HSE06 run on ordered Cd0.25Hg0.75S [P-43m] finished: calculated bandgap energy = 0.78 eV